First-principles data

Zr2Ru3PdSi3 (Amm2, #38), neutral Si vacancy (next to 1 Pd, 6 Ru and 2 Zr), supercell size: 36 atoms by r2SCAN+SOC => density of electronic states g(E) within roughly 0.4 eV on either side of the Fermi level 0.520 states/eV per atom
CaZn2Si2 (I4/mmm), Al substituting for Si, 1 in 10 by PBEsol => density of electronic states g(E) within roughly 0.4 eV on either side of the Fermi level 0.214 states/eV per atom
Hf2IrAl3 (R-3m, #166), neutral antisite Hf on the Al sublattice, supercell size: 24 atoms by OFR2 => density of electronic states g(E) within roughly 0.4 eV on either side of the Fermi level 0.693 states/eV per atom
ZrCo3B2 (P6/mmm, #191), substitutional Ga on the B site, 1 in every 12 substituted by WC => density of electronic states g(E) within roughly 0.4 eV on either side of the Fermi level 0.550 states/eV per atom
Sc3RuPt2 (P4/mmm, #123), neutral Sc vacancy (14-fold site), supercell size: 24 atoms by PBEsol (remark: doubtful) => density of electronic states g(E) within roughly 0.4 eV on either side of the Fermi level 0.378 states/eV per atom
Nb13Rh3 (Amm2, #38), substitutional Ag on the Rh site (next to 12 Nb and 2 Rh), 1 in every 6 substituted by r2SCAN => density of electronic states g(E) within roughly 0.4 eV on either side of the Fermi level 0.816 states/eV per atom
C14 Laves phase TiCr2, substitutional Pt on the Cr site (6-fold site), 1 in every 24 substituted by HSE12s => density of electronic states g(E) within roughly 0.4 eV on either side of the Fermi level 0.482 states/eV per atom
TiAu2 (I4/mmm, #139), substitutional Bi on the Au site, 1 in every 18 substituted by r2SCAN => density of electronic states g(E) within roughly 0.4 eV on either side of the Fermi level 0.594 states/eV per atom, degree of spin polarisation around EF 38.36 %, net spin magnetization integrated over the cell 6.901 μ_B, maximum site-projected spin moment 0.880 μ_B
Pd2Ge (P31m, #157), substitutional Ti on the Pd site (11-fold site), 1 in every 18 substituted by WC => density of electronic states g(E) within roughly 0.4 eV on either side of the Fermi level 0.357 states/eV per atom
SrRuIrO6 (P312, #149), neutral Kr at an interstitial site, supercell size: 27 atoms by PBEsol (remark: doubtful: the moment doesn't fit the electron count, so bands are partly filled on this k-mesh) => density of electronic states g(E) within roughly 0.4 eV on either side of the Fermi level 0.601 states/eV per atom, degree of spin polarisation around EF 6.32 %, net spin magnetization integrated over the cell 2.63 μ_B, maximum site-projected spin moment 0.649 μ_B
Pd3InAs (P1, #1) by OFR2 => density of electronic states g(E) within roughly 0.4 eV on either side of the Fermi level 0.390 states/eV per atom
MoPt3 (P4/mmm, #123) by HSEsol => density of electronic states g(E) within roughly 0.4 eV on either side of the Fermi level 0.581 states/eV per atom
RhPtAg (P4/nmm, #129), substitutional Ni on the Pt site, with 12.5% nickel by WC => density of electronic states g(E) within roughly 0.4 eV on either side of the Fermi level 1.003 states/eV per atom
Ti3VC2N2 (P4/mmm, #123), neutral Ti vacancy (next to 4 C and 2 N), supercell size: 32 atoms by TM => density of electronic states g(E) within roughly 0.4 eV on either side of the Fermi level 0.405 states/eV per atom
Hf3ZrTi2N4 (Cm) by PBEsol => density of electronic states g(E) within roughly 0.4 eV on either side of the Fermi level 0.452 states/eV per atom, Zr2TiN2–Hf2TiN2 mixing energy (C2/m endmembers as reference) -0.271 meV atom⁻¹
TiCo2Al5 (P2/m, #10) by LDA => density of electronic states g(E) within roughly 0.4 eV on either side of the Fermi level 0.666 states/eV per atom